Calculated properties

crystal	symmetry	case	functional	remark	ΔEf [eV]
Zr3Ti2Si3	P63/mcm	neutral Zr vacancy, 32-atom cell, from the pure elements	PET-OMAD-S (machine-learned potential)	-	3.67
In₅P₂AsSb₂	Cm	neutral antimony monovacancy (V_{Sb}) (site 1 of 2), vs. pure elements, 30 atoms/cell	PBEsol	doubtful	1.50